Computed values

Calculations on tetragonal Hf1 Mg3 Y2 (P4/mmm, tetragonal) with MACE-MPA-0 (machine-learned potential) yield a shear modulus (Hill average) of 26.26 GPa, a Young's modulus (Hill average) of 66.74 GPa, an elastic constant C11 of 60.83 GPa, an elastic constant C12 of 41.00 GPa, an elastic constant C13 of 42.43 GPa and an elastic constant C33 of 63.08 GPa.

With PET-OMat-S (machine-learned potential), we obtain for MgCd2CoO4 (R3m) (remark: not the ground state) a shear modulus (Hill average) of 24.97 GPa, a Young's modulus (Hill average) of 69.25 GPa, an elastic constant C11 of 136.7 GPa, an elastic constant C12 of 77.57 GPa, an elastic constant C13 of 77.41 GPa and an elastic constant C33 of 187.8 GPa.

With EAM (force field), we obtain for tetragonal Co1 Cu2 Ni1 (P4/mmm, tetragonal) a shear modulus (Hill average) of 68.16 GPa, a Young's modulus (Hill average) of 177.1 GPa, an elastic constant C11 of 199.1 GPa, an elastic constant C12 of 125.6 GPa, an elastic constant C13 of 120.3 GPa and an elastic constant C33 of 191.3 GPa.

With PBEsol, we obtain for trigonal As2 Mg1 O6 (P-31m, trigonal) a shear modulus (Hill average) of 83.00 GPa, a Young's modulus (Hill average) of 208.8 GPa, an elastic constant C11 of 354.7 GPa, an elastic constant C12 of 137.5 GPa and an elastic constant C13 of 56.13 GPa.

Calculations on cubic Al1 Au6 Mg1 (Fm-3m, cubic) with EAM (force field) yield a shear modulus (Hill average) of 26.51 GPa, a Young's modulus (Hill average) of 74.75 GPa, an elastic constant C11 of 156.2 GPa, an elastic constant C12 of 128.6 GPa, an elastic constant C44 of 40.92 GPa and a Poisson's ratio (Hill average) of 0.410.

Calculations on monoclinic Cs2 Sb1 Te4 Y1 (P2/m, monoclinic) with PET-OMat-S (machine-learned potential) yield a shear modulus (Hill average) of 14.61 GPa, a Young's modulus (Hill average) of 36.66 GPa, a Poisson's ratio (Hill average) of 0.255, a longitudinal speed of sound in a polycrystal of 2.963 km/s, a transverse speed of sound in a polycrystal of 1.699 km/s and an elastic Debye temperature of 163.7 K.

With PBEsol, we obtain for Ti2PtNiCu2Al2 (P-4m2) a shear modulus (Hill average) of 54.63 GPa, a Young's modulus (Hill average) of 148.2 GPa, an elastic constant C11 of 276.7 GPa, an elastic constant C12 of 74.46 GPa, an elastic constant C13 of 161.8 GPa and an elastic constant C33 of 199.4 GPa.

Calculations on rhombohedral Al2 Br6 Ra1 (R3, rhombohedral) with rVV10 yield a shear modulus (Hill average) of 3.20 GPa, a Young's modulus (Hill average) of 8.75 GPa, an elastic constant C11 of 16.02 GPa, an elastic constant C12 of 9.33 GPa and an elastic constant C13 of 6.54 GPa.

With PET-MAD-S 1.6 (machine-learned potential), we obtain for monoclinic Hf1 N2 Ti2 Zr1 (Pm, monoclinic) a shear modulus (Hill average) of 109.2 GPa, a Young's modulus (Hill average) of 272.0 GPa, a Poisson's ratio (Hill average) of 0.245, a longitudinal speed of sound in a polycrystal of 6.435 km/s, a transverse speed of sound in a polycrystal of 3.739 km/s and an elastic Debye temperature of 513.2 K.

Calculations on hexagonal Al3 Ni1 Ta2 (P6_3/mmc, hexagonal) with SevenNet-l3i5 (machine-learned potential) yield a shear modulus (Hill average) of 76.83 GPa, a Young's modulus (Hill average) of 197.9 GPa, an elastic constant C11 of 248.8 GPa, an elastic constant C12 of 98.06 GPa, an elastic constant C13 of 98.11 GPa and an elastic constant C33 of 319.4 GPa.

With PET-OMAD-S (machine-learned potential), we obtain for monoclinic Ag1 Ge1 P3 Si1 (Cm, monoclinic) a shear modulus (Hill average) of 36.80 GPa, a Young's modulus (Hill average) of 96.54 GPa, a Poisson's ratio (Hill average) of 0.312, a longitudinal speed of sound in a polycrystal of 5.652 km/s, a transverse speed of sound in a polycrystal of 2.957 km/s and an elastic Debye temperature of 363.9 K.

With PBEsol, we obtain for LiMgHgAs (F-43m) a shear modulus (Hill average) of 25.52 GPa, a Young's modulus (Hill average) of 66.05 GPa, an elastic constant C11 of 108.1 GPa, an elastic constant C12 of 26.24 GPa, an elastic constant C44 of 18.41 GPa and a Poisson's ratio (Hill average) of 0.294.

With PBEsol, we obtain for monoclinic Al1 As1 B2 Ga1 Sb3 (Pm, monoclinic) a shear modulus (Hill average) of 47.82 GPa, a Young's modulus (Hill average) of 118.2 GPa, a highest zone-centre vibration of the computed cell of 566.5 cm⁻¹, an energy of mixing from AlB3Sb3As and AlGa3Sb3As in the Pm structure of 32.28 meV/atom, a Poisson's ratio (Hill average) of 0.236 and a Vickers hardness (empirical estimate) of 7.221 GPa.

With SevenNet-l3i5 (machine-learned potential), we obtain for tetragonal B2 N1 P1 (I-42d, tetragonal) a shear modulus (Hill average) of 141.3 GPa, a Young's modulus (Hill average) of 348.4 GPa, an elastic constant C11 of 347.2 GPa, an elastic constant C12 of 168.2 GPa, an elastic constant C13 of 135.7 GPa and an elastic constant C33 of 379.9 GPa.

With PET-OMat-S (machine-learned potential), we obtain for orthorhombic Ge3 Si2 Sn3 (Pmm2, orthorhombic) a shear modulus (Hill average) of 31.03 GPa, a Young's modulus (Hill average) of 77.19 GPa, a Poisson's ratio (Hill average) of 0.244, a Vickers hardness (empirical estimate) of 4.685 GPa, a longitudinal speed of sound in a polycrystal of 4.382 km/s and a transverse speed of sound in a polycrystal of 2.550 km/s.

With PET-OMAD-S (machine-learned potential), we obtain for orthorhombic Cd4 Mg1 S1 Se4 (Imm2, orthorhombic) a shear modulus (Hill average) of 15.07 GPa, a Young's modulus (Hill average) of 41.18 GPa, a Poisson's ratio (Hill average) of 0.367, a longitudinal speed of sound in a polycrystal of 3.761 km/s, a transverse speed of sound in a polycrystal of 1.726 km/s and an elastic Debye temperature of 193.0 K.

Calculations on HfZrRuZn (I4/mmm) with HISS yield a shear modulus (Hill average) of 94.03 GPa, a Young's modulus (Hill average) of 235.9 GPa, an elastic constant C11 of 305.1 GPa, an elastic constant C12 of 93.72 GPa, an elastic constant C13 of 107.0 GPa and an elastic constant C33 of 225.5 GPa.

Calculations on monoclinic Ca3 O4 Zn1 (Pm, monoclinic) with PBEsol yield a shear modulus (Hill average) of 30.84 GPa, a Young's modulus (Hill average) of 83.36 GPa, a Poisson's ratio (Hill average) of 0.351, a longitudinal speed of sound in a polycrystal of 6.230 km/s and a transverse speed of sound in a polycrystal of 2.983 km/s.

Calculations on triclinic Ga1 P1 S2 Se1 Te1 (P1, triclinic) with PET-OMAD-S (machine-learned potential) yield a shear modulus (Hill average) of 13.82 GPa, a Young's modulus (Hill average) of 34.39 GPa, a Poisson's ratio (Hill average) of 0.244, a longitudinal speed of sound in a polycrystal of 3.169 km/s, a transverse speed of sound in a polycrystal of 1.843 km/s and an elastic Debye temperature of 207.5 K.

Calculations on orthorhombic Hf1 O4 Zn2 (Cmmm, orthorhombic) with PBEsol yield a shear modulus (Hill average) of 53.62 GPa, a Young's modulus (Hill average) of 145.6 GPa, a Poisson's ratio (Hill average) of 0.358, a longitudinal speed of sound in a polycrystal of 5.674 km/s and a transverse speed of sound in a polycrystal of 2.671 km/s.

With PET-OMat-S (machine-learned potential), we obtain for monoclinic C6 Si1 Sn5 (Cm, monoclinic) a shear modulus (Hill average) of 66.93 GPa, a Young's modulus (Hill average) of 166.8 GPa, a highest zone-centre vibration of the computed cell of 1009 cm⁻¹, an energy of mixing from SiC and SnC in the Imm2 structure of 71.15 meV/atom, a Poisson's ratio (Hill average) of 0.246 and a longitudinal speed of sound in a polycrystal of 5.693 km/s.

Calculations on orthorhombic Al2 Nb1 Ru4 Ti1 (Pmm2, orthorhombic) with SevenNet-l3i5 (machine-learned potential) yield a shear modulus (Hill average) of 38.47 GPa, a Young's modulus (Hill average) of 108.3 GPa, a Poisson's ratio (Hill average) of 0.408, a longitudinal speed of sound in a polycrystal of 5.450 km/s, a transverse speed of sound in a polycrystal of 2.148 km/s and an elastic Debye temperature of 294.4 K.

Calculations on cubic Ca6 Ge2 O1 (Fm-3m, cubic) with PBEsol yield a shear modulus (Hill average) of 39.83 GPa, a Young's modulus (Hill average) of 92.38 GPa, an elastic constant C11 of 92.95 GPa, an elastic constant C12 of 21.36 GPa and an elastic constant C44 of 42.78 GPa.

With PBEsol, we obtain for rhombohedral Hg7 S2 Se3 Te2 (R3m, rhombohedral) a shear modulus (Hill average) of 13.77 GPa, a Young's modulus (Hill average) of 37.80 GPa, an elastic constant C11 of 72.37 GPa, an elastic constant C12 of 39.15 GPa, an elastic constant C13 of 35.28 GPa and an elastic constant C33 of 80.84 GPa.

With PET-OMat-S (machine-learned potential), we obtain for tetragonal Cr1 Mn2 Ni1 (P4/mmm, tetragonal) a shear modulus (Hill average) of 45.84 GPa, a Young's modulus (Hill average) of 113.3 GPa, an elastic constant C11 of 118.6 GPa, an elastic constant C12 of 100.3 GPa, an elastic constant C13 of 35.65 GPa and an elastic constant C33 of 92.88 GPa.

Calculations on orthorhombic Al1 As1 Bi1 In1 (Pmm2, orthorhombic) with HSE06 yield a shear modulus (Hill average) of 27.26 GPa, a Young's modulus (Hill average) of 69.41 GPa, a Poisson's ratio (Hill average) of 0.273, a longitudinal speed of sound in a polycrystal of 3.848 km/s, a transverse speed of sound in a polycrystal of 2.150 km/s and an elastic Debye temperature of 229.4 K.

With MACE-MPA-0 (machine-learned potential), we obtain for tetragonal Ag1 La1 Mg1 Si2 (I-4m2, tetragonal) a shear modulus (Hill average) of 49.72 GPa, a Young's modulus (Hill average) of 122.9 GPa, an elastic constant C11 of 142.6 GPa, an elastic constant C12 of 42.17 GPa, an elastic constant C13 of 49.26 GPa and an elastic constant C33 of 131.3 GPa.

Calculations on SrBaSeTe (R3m) with PET-OMat-S+D3(BJ) (machine-learned potential) yield a shear modulus (Hill average) of 21.03 GPa, a Young's modulus (Hill average) of 53.04 GPa, an elastic constant C11 of 62.67 GPa, an elastic constant C12 of 18.90 GPa, an elastic constant C13 of 28.53 GPa and an elastic constant C33 of 55.95 GPa.

With SevenNet-0+D3(BJ) (machine-learned potential), we obtain for Sr2Ca2Cd2As2SbP (Cm) a shear modulus (Hill average) of 19.74 GPa, a Young's modulus (Hill average) of 51.83 GPa, a highest zone-centre vibration of the computed cell of 224.8 cm⁻¹, an energy of mixing from SrCaCdAsSb and SrCaCdAsP in the Cmc21 structure of 9.181 meV/atom, a Poisson's ratio (Hill average) of 0.313 and a longitudinal speed of sound in a polycrystal of 3.839 km/s.

Calculations on rhombohedral Ge3 Si3 Sn4 (R3m, rhombohedral) with PET-OMAD-S (machine-learned potential) yield a shear modulus (Hill average) of 23.06 GPa, a Young's modulus (Hill average) of 60.81 GPa, an elastic constant C11 of 88.54 GPa, an elastic constant C12 of 37.77 GPa, an elastic constant C13 of 36.80 GPa and an elastic constant C33 of 104.4 GPa.

With PBEsol, we obtain for tetragonal Mg5 Se2 Te3 (I-4m2, tetragonal) a shear modulus (Hill average) of 12.49 GPa, a Young's modulus (Hill average) of 33.95 GPa, an elastic constant C11 of 61.73 GPa, an elastic constant C12 of 25.61 GPa and an elastic constant C13 of 35.46 GPa.

With PET-OMat-S (machine-learned potential), we obtain for hexagonal Ir1 La1 Ni1 (P-6m2, hexagonal) a shear modulus (Hill average) of 34.97 GPa, a Young's modulus (Hill average) of 94.88 GPa, an elastic constant C11 of 205.7 GPa, an elastic constant C12 of 123.9 GPa, an elastic constant C13 of 62.32 GPa and an elastic constant C33 of 134.0 GPa.